DFT results

With DFT (PBEsol), we obtain for the (11-20) surface plane of rhombohedral LaPdAuAg [R3m] (thickness t = 4.6 Å) a surface energy of 1.1 J/m^2.

With r2SCAN meta-GGA, we obtain for the (100) surface plane of monoclinic Y2Al3Si2 [C2/m] (thickness t = 19.8 Å) a surface energy of 1.3 J/m^2.

Calculations on the (101) surface plane of tetragonal ScHfAg4 [P4/mmm] (thickness t = 13.0 Å) with LDA (VWN) (remark: doubtful: it includes the strain energy of another functional's geometry) yield a surface energy of 2.0 J/m^2.

With r2SCAN meta-GGA, we obtain for the (010) surface plane of monoclinic AgCdInS3 [Cm] (thickness t = 4.1 Å) a surface energy of 0.4 J/m^2.

Calculations on the (11-20) surface plane of rhombohedral CaHgO2 [R-3m] (thickness t = 3.6 Å) with r2SCAN meta-GGA yield a surface energy of 0.6 J/m^2.

With HSE06 hybrid DFT, we obtain for the (010) surface of WP2 [C2/m] (7.9 Å film) (remark: doubtful: it includes the strain energy of another functional's geometry) a surface energy of 2.0 J/m^2.

Calculations on the (100) surface plane of tetragonal Sc2Zn2Sn [P4/mbm] (thickness t = 10.2 Å) with DFT (PBEsol) yield a surface energy of 1.3 J/m^2.

Calculations on the (10-10) surface of Zr2N [P-3m1] (8.5 Å film) with DFT-LDA (remark: doubtful: it includes the strain energy of another functional's geometry) yield a surface energy of 2.7 J/m^2.

Calculations on the (311) surface plane of L12 Fe3Pt [Pm-3m] (thickness t = 4.4 Å) with DFT (PBEsol) yield a surface energy of 2.5 J/m^2.

With DFT (PBEsol), we obtain for the (10-10) surface of Mg3IrGa3Ge2 [P-62m] (5.9 Å film) a surface energy of 0.9 J/m^2.

Calculations on the (110) surface of VCrFeSi [F-43m] (4.0 Å film) with r2SCAN meta-GGA (remark: doubtful) yield a surface energy of 2.1 J/m^2.

Calculations on the (100) surface plane of tetragonal Nb2Ir2In [P4/mbm] (thickness t = 3.8 Å) with DFT-LDA (remark: doubtful: it includes the strain energy of another functional's geometry) yield a surface energy of 2.3 J/m^2.